Computed values

We ran PBEsol on La on Ti's site in a stack of amorphous HfO2 between TiN(001) electrodes with 5.2 more O per nm² (1.2 Å from the electrode's outer plane at interface 1, at a site bonded to 5 N + 1 O, 8.6×10¹³ per cm²) (remark: one site in one model) and found that its qB(La), the net Bader charge is 1.97 e. We ran HSE06 on La_Ta in an amorphous-SiO2 stack between TaN(001) electrodes carrying 4.0×10¹⁴ additional O per cm² (outermost electrode layer at interface 1, site coordinated by 5 N + 1 O, 8.0×10¹³ cm⁻²) (remark: one site in one model; includes another atom's leaving its site) and found that its qB(La), the net Bader charge is 2.02 e.